DFT results

Crystal  Symmetry  System  Functional  Result  measured
KPOF5  P-1  -  r2SCAN+rVV10  calculated electronic band gap 4.89 eV  -
potassium triselenide  Cmc2_1  -  r2SCAN+rVV10  magnetic moment per atom 0.00 μB per atom  -
pyrite-type platinum pernitride  -  temperature: 600, bands: hse06, carriers: electrons, doping: 21  strained cells' stresses (r2SCAN)  longitudinal modulus used as AMSET input 594 GPa  -
lead sulfide  Cmcm  -  HSE06 hybrid DFT  calculated direct band gap 1.61 eV  PbS (rocksalt, Fm-3m): smallest direct gap 0.41 eV (300 K, direct)
La3Ti2Ge2Si2N11  P4_2bc  -  r2SCAN meta-GGA  bulk modulus B 113 GPa  -
calcite-type ScBO3  R-3c  -  G₀W₀@r2SCAN, with spin-orbit coupling where it matters, averaged at 300 K, over all directions  average hole effective mass (G0W0) 3.12 m_e  -
WRe4Al4  I4/mmm  -  r2SCAN, Reuss's bound at 300 K  bulk modulus (Reuss bound) at 300 K calculated with r²SCAN 236.1 GPa  -
tungsten sulfoselenide  P-6m2  -  r2SCAN meta-GGA  r2SCAN electronic dielectric constant 12.13  -